DFT results

1. InGeTe3 in P-31m, no. 162: G0W0 with spin-orbit coupling calculated bandgap energy 0.9 eV
2. RbCu2I3 in Cmcm: r2SCAN+rVV10 volumetric mass density 4.97 g/cm3, energy above the lowest-energy combination of other phases 11 meV atom⁻¹, E_coh 2.93 eV atom⁻¹